Calculated properties

Compound & Functional & Clearing potential [eV] & Mean surface stress [N/m] & Distance to a phase boundary [eV] & Segregation energy [eV] \\
\hline
Sn in Si(001) at −4% strain under F at Δμ = −0.1 eV & VASP (PBE) & -0.552 & 0.610 & 0.45 & -0.331 \\
Sn in −2.6% strained Ge(001) in the presence of Cl (Δμ = −0.2 eV) & VASP (PBE) & -0.679 & 0.0955 & 0.40 & -0.268 \\